First-principles data

At the HSE06 hybrid DFT level, Zr₂CuB₂ (space group Cmmm) (in the Ti₂CuB₂ lattice) shows a calculated E_g of 0.00 eV.

According to DD-r²SCANH+SOC, MgZn₄SeTe₄ (space group Imm2) (in the CdZn₄SeTe₄ lattice) has a calculated E_g of 2.39 eV.

According to WC, TiTa₂AlC₂ (space group P6₃/mmc) (in the TiMo₂AlC₂ lattice) has a calculated E_g of 0.00 eV.

According to DD-PBE0, Sr6As3ICl2 (space group C2/m) has a calculated E_g of 2.49 eV.